Computed values

According to LAK with a full core hole on r2SCAN geometries, an O atom (neighbours Ga at 1.83 Å (which has 4 O), In at 1.99 Å (4 O), Zn at 2.04 Å (4 O); 2.85 Å from the defect) at an O vacancy (charge 0; the missing O was bonded to 2 In and 1 Zn; nearest metals In at 1.8 Å, Zn at 2.1 Å, In at 2.5 Å, Ga at 3.1 Å and Ga at 3.6 Å) in amorphous InGaZnO4 of low density (5.24 g/cm³) (remark: such values missed their lab check; a learned potential made the glass) has a shift of the onset of the O K-edge absorption (relative to the same atom without the defect) of -1.02 eV and a shift of the centroid of the O K-edge absorption (relative to the same atom without the defect) of -0.05 eV.
At the LAK with a full core hole on r2SCAN geometries level, an O atom (neighbours Ga at 1.85 Å (which has 4 O), Ga at 1.86 Å (4 O), In at 2.13 Å (5 O); 3.92 Å from the defect) at an O vacancy (charge 0; the missing O was bonded to 1 In and 3 Ga; nearest metals In at 1.8 Å, Ga at 2.0 Å, Ga at 2.3 Å, Ga at 2.3 Å and Zn at 3.5 Å) in amorphous 2:3:1 indium-gallium-zinc oxide (remark: such values missed their lab check; a learned potential made the glass) shows a shift of the onset of the O K-edge absorption (relative to the same atom without the defect) of 0.21 eV and a shift of the centroid of the O K-edge absorption (relative to the same atom without the defect) of -0.27 eV.
At the LAK with a full core hole on r2SCAN geometries level, an O atom (neighbours Ga at 1.91 Å (which has 3 O), In at 2.09 Å (6 O), In at 2.10 Å (6 O); 3.18 Å from the defect) at an O vacancy (charge 0; the missing O was bonded to 1 In and 2 Ga; nearest metals Ga at 1.5 Å, Ga at 1.8 Å, In at 2.9 Å, In at 2.9 Å and Zn at 3.2 Å) in amorphous 1:2:1 indium-gallium-zinc oxide (remark: such values missed their lab check; a learned potential made the glass) shows a shift of the onset of the O K-edge absorption (relative to the same atom without the defect) of -0.47 eV and a shift of the centroid of the O K-edge absorption (relative to the same atom without the defect) of 0.08 eV.
According to r2SCAN with half a core hole, an O atom (of a hydroxyl; neighbours Ga at 1.90 Å (which has 4 O), In at 2.27 Å (6 O), In at 2.35 Å (6 O); H at 0.972 Å; 0.97 Å from the defect) at interstitial H (charge +1; as a hydroxyl; nearest metals Ga at 2.3 Å, In at 2.6 Å, Ga at 2.7 Å, In at 2.9 Å and In at 2.9 Å) in amorphous In-Ga oxide (In:Ga = 1:5) (remark: such values missed their lab check; a learned potential made the glass) has a shift of the onset of the O K-edge absorption (relative to the same atom without the defect) of 2.38 eV and a shift of the centroid of the O K-edge absorption (relative to the same atom without the defect) of 1.47 eV.